Computed values

HSE06@PBE predicts that a neutral S vacancy in defect chalcopyrite Ga2S4Zn (supercell of 35 atoms) has a calculated widest band gap in the vicinity of the Fermi level of 3.173 eV and a calculated HOMO-LUMO gap of 3.173 eV.

PBEsol predicts that substitutional N on the C site in CHf [I4/mmm] (doped at 1 in 16, biaxially strained by +0.5% in the (001) plane) has a lattice parameter a of 3.272 Å, a lattice parameter c of 4.588 Å, a mean distance between the dopant and its 6 nearest neighbours of 2.312 Å and a volume change per atom of -0.178 %.

PBEsol predicts that substitutional Ti on the In site (site 1 of 2) in GaIn2N6Sc3 [P3m1] (sublattice concentration 1/6) has a lattice parameter a of 3.177 Å, a lattice parameter c of 15.48 Å, a mean distance between the dopant and its 6 nearest neighbours of 2.160 Å and a volume change per atom of -0.830 %.

PBE+D3(BJ) predicts that a sheet of InGaSe2 [R3m] (2 layers) (remark: doubtful) has a CBM depth below vacuum of 4.73 eV.

r²SCAN gives Si4TiV [P21/m] an average DOS within approximately ±0.4 eV of the Fermi level of 0.437 states/eV per atom.

PBE predicts that a (100) film of GaAlN2 (about 10 Å thick ({11-20} on the underlying hexagonal axes), with In for the outermost Al) has an avg. NN distance r_NN of 1.915 Å, a distance between the outermost atomic planes of 8.304 Å and a nearest-neighbor distance between a substituted site and the rest of the film of 2.104 Å.

MACE-MPA-0 (machine-learned potential) predicts that the CsI3(001) surface [Pnma] (5.2 Å thick) has a specific surface energy of 0.06 J/m^2.

rev-vdW-DF2 predicts that a neutral monovacancy in trigonal Se [P3121] (+3% biaxial (0001) strain, 27-atom supercell, elemental reference states) (remark: doubtful) has an energy of formation of 1.24 eV.

PET-MAD-S 1.6 (machine-learned potential) gives substitutional Ag on the Mg site (7-fold site) in anti-La2O3-type Mg3Sb2 (sublattice concentration 1/18) a ΔE_sub of 1.03 eV.

PBE predicts that the wurtzite BN(11-20) surface (7.7 Å thick) has an avg. NN distance r_NN of 1.500 Å, a slab thickness between the outermost nuclei of 6.298 Å and a minimum distance between any two atoms of 1.418 Å.

LDA predicts that the Au2Ca2Pb(100) surface [P4/mbm] (11.7 Å thick) has an avg. NN distance r_NN of 2.889 Å, a slab thickness between the outermost nuclei of 10.09 Å and a minimum distance between any two atoms of 2.795 Å.

PBEsol predicts that the (100) surface of B3Al2As5 [C2] (8.2 Å film) has an E_vac − E_VBM of 4.49 eV.

r²SCAN gives substitutional Cu on the Cd site in CdNaSb [Pnma] (sublattice concentration 1/8) a ΔE_sub of 0.87 eV.

PET-OMat-S (machine-learned potential) predicts that In substituting for Sb in rock-salt SnSb [Fm-3m] (1 in 16) has a ΔE_sub of 0.30 eV.

MACE-MPA-0 (machine-learned potential) predicts that SnSi3C4 [P-43m] has a polycrystalline longitudinal sound velocity of 8.637 km/s, a polycrystalline shear wave velocity of 5.121 km/s and a Debye temperature Θ_D from the average sound velocity of 742.4 K.

PBEsol gives Cr substituting for Mo (next to 12 Co, 3 Mo and 1 Ta) in TaNbMo2Co8 [P3m1] (1 in 6) a ΔE_sub of 0.60 eV.